Q: What does r²SCAN+rVV10 give for AcAs [Fm-3m]?
A: The effective mass of electrons is 0.18 m_e.

Q: What does r²SCAN+rVV10 give for TlRuBr6 [C2/m]?
A: The effective mass of electrons is 3.80 m_e.

Task: estimate the r2SCAN result for Ag2CrS2F [P-3m1].
Answer: effective mass of electrons 0.36 m_e

Task: estimate the r²SCAN+rVV10 result for AgSbO(SeO3)2 [Cmcm].
Answer: effective mass of electrons 1.40 m_e

Q: What does r²SCAN+rVV10 give for ZnIn2TeSe3 [P1]?
A: The effective mass of electrons is 0.15 m_e.

Q: What does r2SCAN give for K3Sm(BO3)2 [Pnma]?
A: The effective mass of electrons is 0.57 m_e.

Q: What does r²SCAN+rVV10 give for Rb3PmTb2Te6 [C2/m]?
A: The effective mass of electrons is 0.49 m_e.

Q: What does r²SCAN+rVV10 give for Rb2AuAs [Cmcm]?
A: The effective mass of electrons is 0.36 m_e.

Q: What does r2SCAN give for Na2Zn(OH)4 [P21/c]?
A: The effective mass of electrons is 0.46 m_e.

Q: What does r²SCAN+U give for LaCrO3 [R-3c]?
A: The effective mass of electrons is 1.00 m_e.

Q: What does r²SCAN+U give for Sr2MnPdO6 [R-3]?
A: The effective mass of electrons is 0.90 m_e.

Task: estimate the r²SCAN+rVV10 result for LiNO3·3H2O [Cmcm].
Answer: effective mass of electrons 3.50 m_e

Task: estimate the r²SCAN+rVV10 result for PuI2F [R3m].
Answer: effective mass of electrons 8.70 m_e

Task: estimate the r²SCAN+U result for Rb2UOCl5 [I4mm].
Answer: effective mass of electrons 12.00 m_e

Q: What does r2SCAN give for Na3TbEr2S6 [C2/m]?
A: The effective mass of electrons is 0.54 m_e.

Task: estimate the r²SCAN+rVV10 result for C4H10N8NiS2 [C2/c].
Answer: effective mass of electrons 5.90 m_e